First-principles data

Within rev-vdW-DF2, PbGeSSe (Pm) is found to have a volume of 25.1 Å³/atom.
TiReS<sub>3</sub>Se (P3m1) (ε<sub>biax</sub> = -3% in the (0001) plane) was studied in PBE+D3(BJ), where its volume equals 17.3 Å³/atom.
Nb3Si5C4Ge4 (Pm) was studied in PET-OMat-S (machine-learned potential), where its volume equals 14.2 Å³/atom.
Within SevenNet-0 (machine-learned potential), Ni3Pd (Fm-3m) (at 7.5 GPa) is found to have a volume of 11.6 Å³/atom.